| formula | symmetry | case | method | magnetic moment per atom [μB per atom] | experiment |
|---|---|---|---|---|---|
| cubic Ba$_2$BiIrO$_6$ | Fm$\bar{3}$m | - | AM05 | 0.00 | - |
| PbAl2TiO6 | P-3m1 | - | GGA-PBEsol | 0.02 | - |
| orthorhombic MnPd$_2$ | Pnma | uniaxially strained by +1.5% along [001] | LAK | 0.00 | - |
| B2 CoFe | Pm$\bar{3}$m | - | r2SCAN+rVV10 | 2.40 | saturation moment per atom 2.42 μB (ordered alloy) |